Simulation summary

Within DFT-PBEsol, AlInB2N4 (space group Cm) is found to have a hole mass (harmonic mean over directions) of 0.951 m_e.

ScAl$_2$In$_3$N$_6$ (space group Cm) was studied in DFT-PBE (remark: doubtful), where its hole mass (harmonic mean over directions) equals 0.473 m_e.